Computed values

* protolysis NiCl2 + (CH3)3CNH2 → Ni((CH3)3CNH)Cl + HCl (gas phase): collision-limit rate theory on ωB97M-V//ωB97X-D3(BJ) (remark: this method missed its lab check on rates; no saddle was found, and the real rate may be far lower; the pair may be trapped as a complex) decadic logarithm of an upper limit on the probability that a collision results in reaction at 100 °C in the high-pressure limit -8.7, decadic logarithm of an upper limit on the probability that a collision results in reaction at 200 °C in the high-pressure limit -6.9, decadic logarithm of an upper limit on the probability that a collision results in reaction at 300 °C in the high-pressure limit -5.8, decadic logarithm of an upper limit on the probability that a collision results in reaction at 400 °C in the high-pressure limit -5.0
* gas-phase ligand-exchange reaction Zr(CH3)2Cl2 + Al(CH3)3 → Zr(CH3)3Cl + Al(CH3)2Cl: collision-limit rate theory on ωB97M-V//ωB97X-D3(BJ) (remark: not checked against measurements; no saddle was found, and the real rate may be far lower) decadic logarithm of an upper limit on the probability that a collision results in reaction at 100 °C in the high-pressure limit -4.3, decadic logarithm of an upper limit on the probability that a collision results in reaction at 200 °C in the high-pressure limit -3.3, decadic logarithm of an upper limit on the probability that a collision results in reaction at 300 °C in the high-pressure limit -2.6, decadic logarithm of an upper limit on the probability that a collision results in reaction at 400 °C in the high-pressure limit -2.1